Computed values

parallel bilayer of WSi2N4 in AbBcBbA AbBcBbA stacking, under 2 GPa of vertical compressive stress, atomic planes lettered upward, capitals mark anions by optB86b-vdW (remark: not checked against measurements) → energy (enthalpy) relative to AbBcBbA BcCaCcB stacking 100.37 meV per unit cell, van der Waals gap (distance between facing atomic planes) 3.259 Å